Calculated properties

[HSE06, on the structure from r2SCAN+U, of the electrons alone, at long wavelengths] monoclinic BaMo₂(PO₄)₃ [Cc, #9]: optical anisotropy Δn = 0.081, real part of the refractive index = 1.818
[r2SCAN] monoclinic calcium scandium niobium oxide (Ca₂ScNbO₆) [P2₁/c, #14], temperature: 300: r2SCAN-BTE phonon thermal conductivity at 300 K, maximised over all directions = 5.18 W/m·K, average LTC at 300 K excluding isotope scattering, from r2SCAN Boltzmann transport calculations = 4.88 W/m·K, 4-phonon to total scattering rate ratio for heat-carrying modes (phonon BTE, r2SCAN, 300 K) = 11.0 %, phonon mean-free-path at a normalised accumulated thermal conductivity of 0.5 at 300 K (Peierls–Boltzmann equation, r²SCAN) = 26.0 nm, lattice thermal conductivity along the a axis at 300 K from the Boltzmann transport equation with r2SCAN = 4.80 W/m·K, lattice contribution to the thermal conductivity along b at 300 K (Boltzmann transport, r2SCAN meta-GGA) = 4.64 W/m·K
[PBEsol] tetragonal Zr-Mo compound ZrMo₇(103) slab [P4/mmm, #123]: surface energy γ = 3.20 J/m²
[r2SCAN, from the optical spectrum] hexagonal manganese iron silicide (Mn₃Fe₂Si₃) [P6₃/mcm, #193]: free-carrier plasma energy = 3.36 eV